Simulation summary

crystal & case & method & remark & energy relative to the polar orthorhombic Pca2_1 film [meV per formula unit] \\
\hline
antipolar orthorhombic (Pbca) ZrO2 with Ti on 12.5% of the cation sites & clamped to the polar phase's (001) plane at 0% biaxial strain, in its own lowest orientation, one quasi-random Zr28Ti4O64 cell & r2SCAN+rVV10 & not checked against measurements & -4.1 \\
polar orthorhombic Hf0.5Zr0.5O2 (space group 29) with cation-site Y at 12.5% and compensating O vacancies on 3.12% of the O sublattice & clamped to the polar phase's (111) plane at 0% biaxial strain, in its own lowest orientation, one quasi-random Hf14Zr14Y4O62 cell & DFT (PBEsol) & not checked against measurements & 0.0 \\
non-polar orthorhombic (Pbcn) HfO2 with La on 6.25% of the cation sites and compensating vacancies on 1.56% of the O sites & clamped to the polar phase's (111) plane at +1% biaxial strain, in its own lowest orientation, one quasi-random Hf30La2O63 cell & r2SCAN+rVV10 & not checked against measurements & 65.8 \\
t-HfO2:Y (P42/nmc) with 6.25% Y on the cation sublattice and 1.56% charge-compensating V_O on the O sublattice & clamped to the polar phase's (111) plane at +1% biaxial strain, in its own lowest orientation, one quasi-random Hf30Y2O63 cell & DFT-LDA & the same calculation in r2SCAN+rVV10 missed its lab check; the tetragonal cell is distorted, and is tetragonal only on average & 22.6 \\
t-Hf0.5Zr0.5O2:Ba (P42/nmc) with 3.12% Ba on the cation sublattice and 1.56% charge-compensating V_O on the O sublattice & clamped to the polar phase's (111) plane at -1% biaxial strain, in its own lowest orientation, one quasi-random Zr16Hf15BaO63 cell & r2SCAN+rVV10 & this method missed its lab check; the tetragonal cell is distorted, and is tetragonal only on average & 34.4 \\
Sn-doped monoclinic HfO2 (P21/c) with 6.25% of cation sites substituted & clamped to the polar phase's (001) plane at -2% biaxial strain, in its own lowest orientation, one quasi-random Hf30Sn2O64 cell & DFT-LDA & not checked against measurements & -36.4 \\
polar orthorhombic Hf0.5Zr0.5O2 (space group Pca2₁) & clamped to the polar phase's (011) plane at -1% biaxial strain, in its own lowest orientation, one quasi-random Hf16Zr16O64 cell & DFT (PBEsol) & not checked against measurements & 0.0 \\
Sn-doped monoclinic Hf0.5Zr0.5O2 (P21/c) with 6.25% of cation sites substituted & clamped to the polar phase's (001) plane at 0% biaxial strain, in its own lowest orientation, one quasi-random Hf15Zr15Sn2O64 cell & r2SCAN meta-GGA & not checked against measurements & -41.2 \\
polar orthorhombic Hf0.5Zr0.5O2 (space group 29) with cation-site Sr at 3.12% and compensating O vacancies on 1.56% of the O sublattice & clamped to the polar phase's (001) plane at -1% biaxial strain, in its own lowest orientation, one quasi-random Zr16Hf15SrO63 cell & r2SCAN meta-GGA & not checked against measurements & 0.0 \\
monoclinic (P21/c) HfO2 with Y on 12.5% of the cation sites and compensating vacancies on 3.12% of the O sites & clamped to the polar phase's (001) plane at 0% biaxial strain, in its own lowest orientation, one quasi-random Hf28Y4O62 cell & DFT (PBEsol) & not checked against measurements & -25.7 \\
monoclinic (P21/c) Hf0.5Zr0.5O2 with N on 3.12% of the anion sites and compensating vacancies on 1.56% of the O sites & clamped to the polar phase's (111) plane at +2% biaxial strain, in its own lowest orientation, one quasi-random Hf16Zr16O61N2 cell & r2SCAN meta-GGA & not checked against measurements & -21.9 \\
polar orthorhombic ZrO2 (space group 29) with cation-site Lu at 6.25% and compensating O vacancies on 1.56% of the O sublattice & clamped to the polar phase's (001) plane at +2% biaxial strain, in its own lowest orientation, one quasi-random Zr30Lu2O63 cell & r2SCAN+rVV10 & not checked against measurements & -13.9 \\
HfO2 with the monoclinic P21/c structure, Gd acceptors on 6.25% of the cation sublattice, O-site vacancies (1.56%) providing charge compensation & clamped to the polar phase's (111) plane at 0% biaxial strain, in its own lowest orientation, one quasi-random Hf30Gd2O63 cell & r2SCAN+rVV10 & not checked against measurements; the monoclinic phase is strongly distorted & 41.4 \\
ZrO2 in the polar orthorhombic phase (space group Pca2_1, No. 29) with uncompensated V_O on 1.56% of O sites & clamped to the polar phase's (001) plane at -2% biaxial strain, in its own lowest orientation, Zr32O63 cell & HSE06 on r2SCAN+rVV10 geometries & not checked against measurements & -18.1 \\
ZrO2 with the monoclinic P21/c structure, La acceptors on 6.25% of the cation sublattice, O-site vacancies (1.56%) providing charge compensation & clamped to the polar phase's (001) plane at 0% biaxial strain, in its own lowest orientation, one quasi-random Zr30La2O63 cell & HSE06 on r2SCAN+rVV10 geometries & not checked against measurements & -26.7 \\
antipolar orthorhombic (Pbca) ZrO2 with Y on 6.25% of the cation sites and Nb on 6.25% of the cation sites & clamped to the polar phase's (001) plane at +2% biaxial strain, in its own lowest orientation, one quasi-random Zr28Y2Nb2O64 cell & r2SCAN+rVV10 & not checked against measurements & -16.0 \\
P42/nmc tetragonal Hf0.5Zr0.5O2 containing 6.25% lanthanum and 6.25% tantalum on the metal sites & clamped to the polar phase's (001) plane at -2% biaxial strain, in its own lowest orientation, one quasi-random Hf14Zr14La2Ta2O64 cell & DFT (PBEsol) & the same calculation in r2SCAN+rVV10 missed its lab check & 10.8 \\
ZrO2 with the monoclinic P21/c structure, Gd acceptors on 12.5% of the cation sublattice, O-site vacancies (3.12%) providing charge compensation & clamped to the polar phase's (001) plane at +2% biaxial strain, in its own lowest orientation, one quasi-random Zr28Gd4O62 cell & DFT (PBEsol) & not checked against measurements; a more distorted form of the stress-free polar phase is lower & -67.2 \\
polar orthorhombic Hf0.5Zr0.5O2 (space group 29) with cation-site Be at 3.12% and compensating O vacancies on 1.56% of the O sublattice & clamped to the polar phase's (111) plane at 0% biaxial strain, in its own lowest orientation, one quasi-random Zr16Hf15BeO63 cell & DFT-LDA & not checked against measurements & 0.0 \\
Ca:Hf0.5Zr0.5O2 in the antipolar Pbca phase, 6.25 cation% Ca, with compensating V_O on 3.12% of O sites & clamped to the polar phase's (001) plane at +2% biaxial strain, in its own lowest orientation, one quasi-random Hf15Zr15Ca2O62 cell & r2SCAN meta-GGA & not checked against measurements & -28.3 \\
polar orthorhombic HfO2 (space group 29) with cation-site Sc at 12.5% and compensating O vacancies on 3.12% of the O sublattice & clamped to the polar phase's (111) plane at +2% biaxial strain, in its own lowest orientation, one quasi-random Hf28Sc4O62 cell & HSE06 on r2SCAN+rVV10 geometries & not checked against measurements & 0.0 \\
Ti-doped monoclinic HfO2 (P21/c) with 6.25% of cation sites substituted & clamped to the polar phase's (001) plane at +1% biaxial strain, in its own lowest orientation, one quasi-random Hf30Ti2O64 cell & HSE06 on r2SCAN+rVV10 geometries & not checked against measurements & -60.0 \\
HfO2 with the monoclinic P21/c structure, Sc acceptors on 6.25% of the cation sublattice, O-site vacancies (1.56%) providing charge compensation & clamped to the polar phase's (001) plane at +3% biaxial strain, in its own lowest orientation, one quasi-random Hf30Sc2O63 cell & DFT-LDA & not checked against measurements & -118.7 \\
polar orthorhombic Hf0.5Zr0.5O2 (space group 29) with cation-site Gd at 12.5% and compensating O vacancies on 3.12% of the O sublattice & clamped to the polar phase's (111) plane at -2% biaxial strain, in its own lowest orientation, one quasi-random Hf14Zr14Gd4O62 cell & HSE06 on r2SCAN+rVV10 geometries & not checked against measurements & -0.3 \\